1. HfTi6Sn4(01-12) [R-3m], top layer Sn, then 2 Ti: r²SCAN mean in-plane tensile surface stress 2.3 N/m
2. CaIr2O6 [Pnma], (110) surface, ending in O over O, O and O: r²SCAN mean in-plane tensile surface stress -0.1 N/m
3. Ruddlesden–Popper K2SrTa2O7(001), top layer K, then O: r²SCAN mean in-plane tensile surface stress 0.4 N/m
4. ScZr3N [Pm-3m], (110) surface, ending in half a plane of Zr over ScZrN: r²SCAN mean in-plane tensile surface stress 1.1 N/m
5. AgCd2AlS4(001) [I-42m], top layer a half-occupied layer of Cd, then 2 S: r²SCAN mean in-plane tensile surface stress -0.1 N/m
6. MgTiN2(101) [I41/amd], top layer MgN, then TiN: r²SCAN mean in-plane tensile surface stress 0.0 N/m
7. Hf2Ta2C3(201) [C2/m], top layer Hf, then C: r²SCAN mean in-plane tensile surface stress 3.4 N/m
8. Ag3FeV2O8(11-4) [C2/c], top layer O, then O and O: r2SCAN+U mean in-plane tensile surface stress 0.7 N/m